According to BLYP, BaAu5Zn (I-4m2, #119) has a density of states within about 0.2 eV of the Fermi level of 0.331 states/eV per atom. At the HSE12s level, MgCdHg2Se4 (I-42m, #121) shows a calculated band gap of 1.21 eV. At the MACE-MPA-0 (machine-learned potential) level, Ni2AgIn4 (R-3m) shows a formation energy of -0.06 eV per atom. At the DFT-r2SCAN level, AgLi2LaBi2 (P-3m1, #164) shows a volume of 24.5 Å³ per atom. According to r2SCAN+D3(BJ), VMo3S7Te (P3m1) (on the lattice of TaMo3S7Te) has a density of states within about 0.4 eV of the Fermi level of 0.158 states/eV per atom, a spin polarisation near the Fermi level of -28.93 % and a largest spin moment on one atom of 0.999 μB. According to PET-MAD-S 1.6 (machine-learned potential), Al7GaP2As6 (Pmm2, #25) has an elastic Debye temperature of 400.7 K. At the DFT-PBEsol level, WTi2Al3 (Amm2) (+1.2% uniaxial strain along [001]) shows a volume of 15.5 Å³ per atom. According to DFT-r2SCAN, TiAuAg (I4mm, #107) has a formation energy of -0.24 eV per atom. At the r2SCAN0 level, LaLu2TaO7 (Cmcm, #63) shows a calculated band gap of 6.21 eV. According to r2SCAN+D3(BJ), TiNb3Se8 (P-3m1, #164) (on the lattice of TiNb3S8) has a reflectance at 589 nm of 33.13 %, a refractive index at 589 nm of 2.105, an extinction coefficient at 589 nm of 1.718, a refractive index at 193 nm of 1.781 and an extinction coefficient at 193 nm of 2.123. At the DFT-PBEsol level, NaAuF4 (P4/mmm, #123) shows a calculated band gap of 0.00 eV. At the DFT-r2SCAN level, K2SBr3Cl3 (Fmm2) shows a volume of 28.3 Å³ per atom. At the PET-MAD-S 1.6 (machine-learned potential) level, Ga4N2PSb (Amm2, #38) shows a shear modulus (Hill average) of 45.98 GPa, a Young's modulus (Hill average) of 118.9 GPa, a Poisson's ratio (Hill average) of 0.293, a longitudinal speed of sound in a polycrystal of 5.308 km/s, a transverse speed of sound in a polycrystal of 2.874 km/s and an elastic Debye temperature of 370.4 K. At the TASK level, Mn3Cu3Se8 (R-3m) (spins parallel) shows a largest spin moment on one atom of 3.729 μB. At the DFT-PBEsol level, Hf2MnCdC (P4/mmm) shows a density of states within about 0.4 eV of the Fermi level of 0.563 states/eV per atom, a shear modulus (Hill average) of 89.44 GPa, a Young's modulus (Hill average) of 230.0 GPa, an elastic constant C11 of 359.0 GPa, an elastic constant C12 of 47.36 GPa and an elastic constant C13 of 106.3 GPa. According to DFT-PBEsol, Ni2Pd2SbAs (P4mm, #99) has a formation energy of -0.29 eV per atom. According to DFT-HSE06, HfSn3S7Te (P3m1) has a density of states within about 0.4 eV of the Fermi level of 0.106 states/eV per atom. According to DFT (LDA), Ge2Si5C (P3m1, #156) (at 12 GPa) has a density of states within about 0.2 eV of the Fermi level of 0.132 states/eV per atom. At the r2SCAN+rVV10 level, Sn4H8N2S2 (C2/c, #15) (+1% biaxial strain in the (001) plane) shows a hole mass (harmonic mean over directions) of 2.555 m_e, an energy relative to the unstrained cell of 0.240 meV/atom and a mean in-plane stress, positive in tension of 0.240 GPa. According to EAM (force field), AgNi (P4/mmm) (remark: without LO-TO splitting) has a highest zone-center phonon frequency of 223 cm⁻¹. At the HSE06+D3(BJ) level, Pd3V2S8 (P-3m1, #164) shows a formation energy of -0.72 eV per atom. At the PET-OMat-S (machine-learned potential) level, Au3Ge (Imm2) shows a lowest optical phonon at the zone centre (negative if imaginary) of 45.75 cm⁻¹. At the DFT-PBEsol level, V15Fe (Cmmm) (at 8 GPa) shows a calculated band gap of 0.00 eV. According to DFT-HSE06, LuRhH6 (R-3m) (remark: doubtful: it includes the strain energy of another functional's geometry) has a formation energy of -0.45 eV per atom. At the DFT-r2SCAN level, BaHg2P2 (P-3m1) shows a density of 7.689 g/cm³, a mean distance to the nearest neighbour of 2.760 Å, a lattice constant a of 4.436 Å, a lattice constant c of 7.608 Å and a mean distance from the Ba site to its 12 nearest neighbours of 3.478 Å. At the DFT-PBEsol level, TiFe4In (F-43m) (+0.8% biaxial strain in the (111) plane) (remark: doubtful) shows a lattice constant a of 6.766 Å, a density of 8.280 g/cm³, a mean distance to the nearest neighbour of 2.516 Å, a shortest distance from In to its first shell of neighbours of 2.790 Å, a longest distance from In to its first shell of neighbours of 2.936 Å and a strain normal to the (111) plane of -0.567 %. According to DFT-HSE06, CoTeBr (P3m1) has a calculated band gap of 1.55 eV. According to LAK, TiIrO3 (R3c, #161) has a density of states within about 0.2 eV of the Fermi level of 0.517 states/eV per atom, a spin polarisation near the Fermi level of 99.98 % and a largest spin moment on one atom of 0.647 μB. At the GW (G0W0@r2SCAN) level, Sr3ZnTaNbO9 (P3m1, #156) shows a calculated band gap of 4.94 eV. At the DFT-r2SCAN level, Pb3Hg5S7Se (P3m1, #156) shows a density of 6.732 g/cm³, a mean distance to the nearest neighbour of 2.647 Å, a lattice constant a of 4.252 Å, a lattice constant c of 30.36 Å and a mean distance from the Pb site to its 4 nearest neighbours of 2.858 Å. According to HSE06+D3(BJ), C4Cl6 (C2/m) has a calculated smallest direct gap of 5.791 eV and a hole mass (harmonic mean over directions) of 2.190 m_e. According to optB86b-vdW, Co3Pt2Ni (P3m1, #156) (remark: doubtful: it includes the strain energy of another functional's geometry) has a formation energy of 0.03 eV per atom.